Calculated properties

We ran r2SCAN on triclinic Ca3SiO4Br2 [P-1] and found that its CBM effective mass is 0.40 m₀.
When Rb2CaZn2Se4 [C2/m] is calculated with PBEsol, the CBM effective mass is 0.21 m₀.
When SrMg5Se2S4 [C2] is calculated with r2SCAN, the CBM effective mass is 0.44 m₀.
We ran r2SCAN on In3BNP3 [Cm] and found that its CBM effective mass is 0.12 m₀.
When monoclinic CsKLaBiSe4 [P2/m] is calculated with r2SCAN (remark: doubtful), the CBM effective mass is 0.39 m₀.
We ran TPSS on a nanosheet of rhombohedral Ta2WMoO11 [R3m] (2L) and found that its CBM effective mass is 0.59 m₀.
We ran HSE06 on trigonal SrZn2F6 [P-31m] and found that its CBM effective mass is 0.53 m₀.
When Sn2HfSiO6 [R3] is calculated with rMS-RPBEl, the CBM effective mass is 1.02 m₀.
When Al3AsSb2 [I-4m2] is calculated with PBEsol, the CBM effective mass is 0.13 m₀.
When a nanosheet of trigonal boron monoselenide (BSe) [P-3m1] (3L) is calculated with HSEsol, the CBM effective mass is 0.32 m₀.
We ran r²SCAN+D3(BJ) on monoclinic TaWReS6 [Cm] and found that its CBM effective mass is 0.90 m₀.
When orthorhombic K3RbCd2Cl4Br4 [Amm2] is calculated with r2SCAN, the CBM effective mass is 0.47 m₀.
When cubic Ti6InGaSe [F-43m] is calculated with TM (remark: doubtful: the gap is so narrow that the bands may be inverted), the CBM effective mass is 0.97 m₀.
We ran BEEF-vdW on orthorhombic CdZn4SeTe4 [Imm2] and found that its CBM effective mass is 0.08 m₀.
We ran HSE12s on tetragonal Sr2TiO3F2 [P4/nmm] and found that its CBM effective mass is 0.88 m₀.
We ran PBEsol on monoclinic K4AuBr2Cl [P2/m] and found that its CBM effective mass is 0.67 m₀.
We ran LDA on Cs2K2CdAs2 [R-3m] and found that its CBM effective mass is 0.27 m₀.
We ran PBEsol on LiCuAg2ZrSe4 [P-42m] and found that its CBM effective mass is 0.25 m₀.
We ran r2SCAN on orthorhombic Cs4Mg2Cd2SbAs3 [Fmm2] and found that its CBM effective mass is 0.20 m₀.
When monoclinic ordered MoS0.6Se1.4 [Cm] is calculated with HSE06+D3(BJ) (remark: doubtful), the CBM effective mass is 0.59 m₀.
We ran vdW-DF-cx on Cu4La3SbO4S2Se2 [I4mm] and found that its CBM effective mass is 0.65 m₀.
When orthorhombic AuAlS2 [Ibam] is calculated with revTPSS, the CBM effective mass is 0.49 m₀.
We ran PBEsol on tetragonal Li2BeGeSe4 [I-4] and found that its CBM effective mass is 0.65 m₀.
When monoclinic LaInZnSe3 [P2_1/m] is calculated with AM05, the CBM effective mass is 0.30 m₀.
We ran r²SCAN+D4 on a sheet of Bi2Te3 [R3m] (2 layers) and found that its CBM effective mass is 0.10 m₀.
We ran r2SCAN on orthorhombic InGa4AsSb4 [Imm2] and found that its CBM effective mass is 0.02 m₀.
When monoclinic In2Se5 [C2/m] is calculated with r²SCAN+D3(BJ), the CBM effective mass is 0.22 m₀.
We ran r²SCAN+SOC on tetragonal MgZn2SSe2 [I-4m2] and found that its CBM effective mass is 0.18 m₀.
We ran HISS on tetragonal KAg2PSe4 [I-42m] and found that its CBM effective mass is 0.20 m₀.
We ran LDA on Ga2Al3As3Sb2 [Imm2] and found that its CBM effective mass is 0.06 m₀.
We ran LDA on rhombohedral ordered Mg0.5Hg0.5I [R-3m] and found that its CBM effective mass is 0.43 m₀.
We ran HISS on orthorhombic LaYCu2Hf4N8 [Amm2] and found that its CBM effective mass is 0.61 m₀.